We ran DFT (PBE) on Sr2TiNbO6 in P4/mmm (-1% biaxial strain in the (001) plane) and found that its mean density of states in a window of roughly ±0.2 eV centred on E_F is 0.199 states/eV per atom, its strain energy is 3.221 meV per atom and its avg. in-plane stress (+ = tension) is -3.981 GPa.